DFT results

Formula, Space group, Case, Method, Result
Ir, Fm-3m, "Mn_Ir + N_i defect complex, 108-site supercell, pair distance 1.80 Å, no shared host neighbors, N coordinated to 3 Ir", r²SCAN, change in the relaxation volume on pairing -1.8 Å³; largest displacement of a host atom 0.21 Å; Bader charge of Mn 1.07 e; shortest Mn-Ir distance 2.56 Å; displacement of Mn off the lattice site 0.23 Å; Bader charge of N -0.93 e
Mo, Im-3m, "N_i–P_Mo defect pair, 108-site supercell, pair distance 2.84 Å, no shared host neighbors, N coordinated to 5 Mo", r²SCAN, change in the relaxation volume on pairing 2.3 Å³; largest displacement of a host atom 0.34 Å; Bader charge of N -1.44 e; shortest N-Mo distance 1.93 Å; Bader charge of P -0.94 e; shortest P-Mo distance 2.48 Å